tantalum (Ta) (space group Im-3m, no. 229), B(i) by r2SCAN (remark: not checked against measurements) -> formation energy relative to that of B's most stable site 0.00 eV